First-principles data

According to HSE06 ΔSCF on r2SCAN+rVV10 geometries, an N atom (in C8H24N4Ta; bonded to 2 C and Ta, and to Al of the surface; one of 2 alike) of reacted Ta(NMe2)5 (split into C8H24N4Ta (on Al and N) and C2H6N (on Al)) on bare AlN(10-10) surface (coverage 0.59 per nm²) (remark: not checked against measurements; other products may be lower) has a core-level N 1s binding-energy shift relative to N bonded to 2 C and Ta in gaseous Ta(NMe2)5, a mean over 5 such atoms of 1.31 eV.
According to PBEsol on HSE06 geometries, W_Ga in IGZO in P2/m (Ga and Zn ordered in rows, charge +1, spin 1, about Cs symmetry, nucleus: Zn with 4 O at 1.95 to 2.03 Å, 3.24 Å from the atom with the most spin, mean of 2 alike) has a Voronoi atomic spin population ρ of 0.008 electrons.
According to rev-vdW-DF2, an ordered monolayer of the aminosilane C10H17NSi (O-H* + R-SiMe2(NMe2) → O-SiMe2R* + HNMe2, R = phenyl) on hydroxylated α-Al2O3(1-102), with 4.1 terminal OH and 4.1 bridging OH per nm² (2.74 molecules per nm², 2 per cell) has a mean count of surface attachment bonds of 1 per molecule and an avg. bond length, adsorbate Si to substrate O of 1.65 angstrom.
According to r2SCAN, a free-standing 0.97 nm diameter [2-1-10] nanowire of Re in P63/mmc (14 atoms per repeat) (remark: not checked against measurements) has a formation energy per atom relative to the parent bulk crystal at 0 K of 1.302 eV/atom and an effective surface energy γ_eff at 0 K (excess energy per nominal area) of 3.46 J m-2.
According to transition-state theory on r2SCAN+rVV10, the reaction Si-O + H2S → Si-SH + H-O of one molecule with one Si-O bond in La2Si2O7 in the amorphous state (at one 1.61 Å bond picked for a low transition state, with the attacked Si bonded to 4 O, and the leaving O to 1 Si and 2 La at angles of 99° and 109° to the bond) (remark: not checked against measurements; a learned potential made the glass; other bonds change too; the search is unsure in glasses with a metal; the attacked bond doesn't fully break; no tunnelling or back reaction) has a log₁₀ of the pseudo-first-order rate constant per bond in s⁻¹, in equilibrium with gas at 1 bar and 400 °C of -7.7 and a log₁₀ of the pseudo-first-order rate constant per bond in s⁻¹, in equilibrium with gas at 1 bar and 900 °C of -2.5.
According to r2SCAN+rVV10, Sr-Ti codoped zincblende GaN with 25% and 25% of the cations replaced, respectively (stress-free, one quasi-random Ga24Sr12Ti12N48 cell) (remark: not checked against measurements) has a relative energy with respect to the wurtzite phase of 134.5 meV per formula unit.
At the rev-vdW-DF2 level, the band of the antisymmetric Si-O stretch of O bonded to two Si (one mode per cell) at the reacting site before the step O-H* + O-Si(nPr)Cl2* → (O)2Si(nPr)Cl* + HCl (earlier: Si(nPr)Cl3 binds at O-H and loses Cl as HCl) on amorphous SiO2 with 4.1 OH per nm² (1.5 nm² cell) (remark: not checked against measurements; one small patch, and a learned potential made the glass) shows an IR intensity per cell with the field normal to the surface of 170 km/mol.
At the PBEsol (partly with r2SCAN force constants) + T-matrix and Boltzmann transport level, Pd_Ga in wurtzite gallium nitride (neutral, 3 unpaired electrons, 1e20 defects/cm³, averaged over directions) (remark: the same calculation in r2SCAN missed its lab check; leaves out scattering by the defect's spin or reorientation) shows a relative reduction in κph (300 K) of 48 % and an increase in thermal resistivity at 300 K of 4.2 m K/kW.
According to r2SCAN on HSE06 geometries, Fe_Y in cubic yttrium oxide in Ia-3 (charge -2, spin 3/2, on the Y site with 6 O at a mean 2.28 Å, about C1 symmetry, nucleus: O with 3 Y at 2.17 to 2.23 Å, 2.84 Å from the atom with the most spin) has a CQ(¹⁷O) of -0.81 MHz and a Voronoi atomic spin population ρ of 0.016 electrons.
According to HSE06 ΔSCF on r2SCAN+rVV10 geometries, a surface Ga atom (bonded to 3 O, and to Cl of the adsorbate; 0.1 Å above the adsorbate-free surface's top heavy atom; Ga-O 1.82 to 1.91 Å, Ga-adsorbate Cl 2.22 Å) beside reacted HfCl4 (split into Cl3Hf (on Ga and O) and Cl (on Ga)) on bare β-Ga2O3(010) (coverage 0.73 per nm²) (remark: its lab check passed, but had no case like this; the surface is metastable, as it has a lower form; its calibration, in a metal, may not carry over; other products may be lower) has a Ga 2p3/2 core-level binding energy (CLBE, from the surface's pre-adsorption vacuum level, aligned to one measured peak) of 1123.91 eV.
At the TASK on r2SCAN geometries level, MgZnO2 (Pmc21) with Zr on 3.12% of the Mg sites (6.6×10²⁰ cm⁻³) (ordered alloy, periodic array of neutral dopants, at the undoped r2SCAN lattice, no spin-orbit coupling) (remark: not checked against measurements) shows a computed undoped host band gap of 3.782 eV.
According to r2SCAN, a pair of substitutional tantalum (replacing ruthenium) and interstitial carbon atoms in ruthenium in P6_3/mmc (96-site supercell, 3.60 Å apart, sharing 2 host neighbours, C beside 6 Ru) has a minimum C-Ru distance of 1.99 angstrom.
According to r2SCAN on r2SCAN+rVV10 geometries, a C atom (bonded to 3 H and Al; one of 2 alike) of intact adsorbed AlMe2(OiPr) on bare monoclinic-phase ZrO2 (-111) substrate (coverage 0.75 per nm²) has an atoms-in-molecules (AIM) charge on C in the ground state of -0.79 e, a Bader charge on core-ionised C, counting the hole's positive charge of -1.39 e and an adsorbate's uptake of Bader electrons in response to core ionisation (overstates the charge transfer) of 0.13.
At the RPBE//r2SCAN+rVV10 level, the removal of one surface atom as H2O(g) on rearranged fluorinated hex-La2O3(0001) carrying F and 3.3 adsorbed HF per nm² (1.20 nm² cell) (remark: not checked against measurements; a rebuilt layer, which a real surface needn't reach; an upper bound) shows an energy required for removal at the least strongly held site found, any ligands being taken from the surface of 0.62 eV.
According to harmonic transition-state theory on r2SCAN+rVV10//rev-vdW-DF2, the reaction Rh(cod)(Cp)* → Rh(cyclo[CCH2CH2CHCHCH2CH2CH])(Cp)* + H* on Rh(100) (cod: 1,5-cyclooctadiene) (remark: the same calculation in rev-vdW-DF2 missed its lab check on barriers; an adsorbate's ring lies on the surface, and has nearly left its metal; only an estimate, as no saddle converged) has a log10(k_rev/s⁻¹) at 300 °C, per site at unit coverages of -13.6.
At the r2SCAN level, Hf-segregated Ru(0001)/α-quartz SiO2(0001) coincidence interface, O-terminated (substituting for Ru 0.2 Å from the interface plane, one solute atom per 0.82 nm², matched at 13:4 surface cells, rotated by 13.9°, SiO2 strained by -0.9% and -0.9%) (remark: not checked against measurements; an idealized interface, with no sites tried inside the SiO2) shows an E_seg vs. substitutional solute in bulk Ru (E_seg < 0: segregation favored) of -3.28 eV.